Formula; Symmetry; Case; Theory; Remark; Result
BeNi2As2; R3m; no spin; r²SCAN+rVV10; -; volume 13.4 Å³/atom
Ba5CAs2; P-3; -; r²SCAN; the magnetic order is undecided; "largest atomic moment 0.14 μB; magnetisation 0.02 T; size of the spin polarisation at Fermi level 89 %"
Al2FeGe (112) surface; P42/mnm; -; r²SCAN; -; surface energy 1.32 J/m2
MoYb2N4; P21212; -; r²SCAN; -; "largest atomic moment 0.84 μB; magnetisation 0.00 T; lead of parallel spins over the best other order -7 meV per magnetic atom"
Co3O5Te; P-1; -; r²SCAN+U+rVV10; -; net magnetic moment 0.17 μB/atom
W3MgN6; R3m; -; r²SCAN; -; volume 9.6 Å³/atom
arsenopyrite-type FeAsTe (100) surface; -; -; r²SCAN; -; surface energy 0.29 J/m2
TaTiB4; P6/mmm; -; r²SCAN; -; bulk modulus 288 GPa
AlGa2Co; Cmcm; -; r²SCAN; -; "largest atomic moment 0.65 μB; magnetisation 0.00 T; size of the spin polarisation at Fermi level 0.00 %; lead of parallel spins over the best other order -9 meV per magnetic atom"
Sn2ZrSe6; C2/c; -; r²SCAN+rVV10; -; volume 28.2 Å³/atom
Ni2Ba3O5; Pmma; -; r²SCAN+U; -; volume 17.1 Å³/atom
stibnite (antimony sulfide); Pnma; -; r²SCAN+rVV10; -; net magnetic moment 0.00 μB/atom
Co2GeS4; Pnma; -; r²SCAN; -; "shear modulus 37 GPa; Young's modulus 98 GPa"
Sn2Ba; P-3m1; -; GGA-PBEsol; -; bulk modulus 37 GPa
Fe2SrSiO5; P212121; -; r²SCAN+U; -; volume 13.1 Å³/atom
Ir2FeMg; Fm-3m; -; r²SCAN; -; volume 13.9 Å³/atom